Task: estimate the r2SCAN result for an In1 Sc2(21-30) slab (P63/mmc).
Answer: work function 3.75 eV

Q: What does r2SCAN give for a NiAs-type TiAs(10-11) slab (P63/mmc)?
A: The work function is 3.18 eV.